DFT results

SrRu2O6 (space group P-31m); DFT-LDA; atomic volume: 13.0 Å³/atom